DFT results

compound, symmetry, measured, functional, remark, result
NaCl(110)/Rb₂ZnCl₄(001) heterojunction, -, -, r2SCAN+rVV10 with HSE06 band edges, -, VBO (film − the substrate) 0.727 eV; CBO (film − the substrate) 1.45 eV
Mg2Zr2N, P-3m1, -, r2SCAN meta-GGA, -, atomic volume 19 A^3/atom
TiSe₂(0001)/ZnSe(100), -, -, r2SCAN+rVV10, -, closest atomic contact across the interface 2.70 Å; dipole potential step across the interface -0.209 eV
CaS(100)/KNbO₃(100), -, -, r2SCAN+rVV10, -, separation work 0.453 J/m2; closest atomic contact across the interface 2.51 Å; dipole potential step across the interface 1.77 eV
"Ge(100) contacted by In(101), fit 2", -, "In on Ge: Schottky barrier for electrons = 0.64 eV (300 K, n-type; average where reported values spread)", r2SCAN+rVV10 with HSE06 band edges, this method failed a lab check: a barrier's change between two metals on one substrate, n-type Schottky barrier 0.704 eV; p-type Schottky barrier -0.0333 eV
MoO3 on HgI2, -, -, r2SCAN+rVV10, "unreliable, as it has next to no gap", interlayer binding energy per unit area 6.47 meV Å⁻²; vertical distance between the layers 3.17 Å; interlayer dipole step 0.357 eV
ScS(100)/LuMg(100), -, -, r2SCAN+rVV10, -, separation work 2.24 J/m2; closest atomic contact across the interface 2.58 Å; work function difference (film minus the substrate) -0.483 eV
Pnma PtGe(001) on Fm-3m NaCl(100), -, -, r2SCAN+rVV10, -, closest atomic contact across the interface 2.89 Å; dipole potential step across the interface 0.730 eV
Li₂O(111)/MgO₂H₂(0001) heterojunction, -, -, r2SCAN+rVV10 with HSE06 band edges, -, VBO (film − the substrate) 1.21 eV; CBO (film − the substrate) 1.33 eV
"NaF(100)/AlInP₂(100) [zincblende (110)] heterojunction, fit 2", -, -, r2SCAN+rVV10 with HSE06 band edges, -, VBO (film − the substrate) -5.03 eV; CBO (film − the substrate) 1.62 eV
BaF₂(111)/hexagonal CdS(112̄0), -, -, r2SCAN+rVV10, -, separation work 0.377 J/m2; closest atomic contact across the interface 2.21 Å; dipole potential step across the interface -0.843 eV
Cmcm ZrSi2(010) on P63mc GaN(10-10), -, -, r2SCAN+rVV10, this method failed a lab check: work of separation, separation work 2.64 J/m2